Computed values

Within GGA-PBEsol, the (110) surface of Y5PtTe4 [I4/mmm] (8.9 Å film) is found to have a surface energy of 0.59 J/m².

Within HISS+SOC, the (11-20) surface of HgAsP [R3m] (7.0 Å film) (remark: doubtful: it includes the strain energy of another functional's geometry) is found to have a surface energy of 0.26 J/m².

Within GGA-PBEsol, the (110) surface of Ti4CO [I41md] (9.9 Å film) is found to have a surface energy of 2.93 J/m².

CrB-type scandium monosilicide(100) surface (7.9 Å slab) was studied in r²SCAN, where its surface energy equals 1.96 J/m².

The (11-20) surface of Co3NiCu2 [P-6m2] (3.7 Å film) was studied in HSE (remark: doubtful: it includes the strain energy of another functional's geometry), where its surface energy equals 1.51 J/m².

Within r2SCAN+SOC, trigonal Mn₂Ga₂Si(0001) surface [#164] (10.0 Å slab) is found to have a surface energy of 1.53 J/m².

Within GGA-PBEsol, monoclinic MgZn₃S₄(010) surface [#8] (9.6 Å slab) is found to have a surface energy of 0.49 J/m².

orthorhombic Y₃Ir(010) surface [#62] (13.8 Å slab) was studied in PET-OMat-S (machine-learned potential), where its surface energy equals 0.73 J/m².

rhombohedral Sc₄HfAl₂(101̄1) surface [#166] (8.2 Å slab) was studied in LDA (remark: doubtful: it includes the strain energy of another functional's geometry), where its surface energy equals 1.66 J/m².

Within r²SCAN, tetragonal IrRh₈(001) surface [#139] (5.7 Å slab) is found to have a surface energy of 2.67 J/m².

Within r²SCAN, tetragonal Ba₄LaO₅(100) surface [#79] (17.1 Å slab) is found to have a surface energy of 0.54 J/m².

The (110) surface of CrFe2Al [P4/mmm] (3.9 Å film) was studied in r2SCAN+SOC (remark: doubtful: it includes the strain energy of another functional's geometry), where its surface energy equals 1.93 J/m².

Within HSE12s, tetragonal YRe₄Si₂(001) surface [#136] (8.2 Å slab) (remark: doubtful: it includes the strain energy of another functional's geometry) is found to have a surface energy of 3.16 J/m².

Within GGA-PBEsol, orthorhombic CoNi₃Cu₂(100) surface [#31] (6.2 Å slab) is found to have a surface energy of 2.45 J/m².

Within r²SCAN, orthorhombic Pb₄S₃Se(100) surface [#59] (4.2 Å slab) is found to have a surface energy of 0.22 J/m².

Within r²SCAN, tetragonal V₄MoIr₅(101) surface [#123] (5.4 Å slab) is found to have a surface energy of 3.01 J/m².